First-principles data

We ran r2SCAN on r2SCAN+rVV10 geometries on intact adsorbed HNEtMe on a-HfO2 functionalized with OH at 6.7 groups/nm² (adsorbed at an areal density of 0.84/nm²) (remark: one small patch, and a learned potential made the glass) and found that its shift of the vacuum level by the adsorbate (relative to the adsorbate-free surface) is -0.41 eV.